| crystal | system | theory | remark | O K-edge absorption threshold (taken at a cross-section of 0.25 Mb) [eV] | centroid energy of the O K-edge absorption spectrum between 528 and 548 eV [eV] | position of the 1st of 2 absorption peaks at the O K edge [eV] | E_peak (O K-edge XAS, 2nd of 2 peaks) [eV] |
|---|---|---|---|---|---|---|---|
| amorphous InGaZnO4 (cooled at 3 K/ps) | O atom (of a hydroxyl; neighbours In at 2.19 Å (which has 6 O), In at 2.20 Å (5 O), In at 2.29 Å (5 O); H at 0.997 Å; 1.0 Å from the defect) at interstitial H (charge +1; as a hydroxyl; nearest metals In at 2.5 Å, In at 2.7 Å, In at 2.7 Å, Zn at 2.7 Å and Ga at 2.7 Å), 1 eV broadening, energy scale calibrated to ZnO's measured peak | r2SCAN with half a core hole | such values missed their lab check; a learned potential made the glass | 533.52 | 539.96 | 536.6 | 540.1 |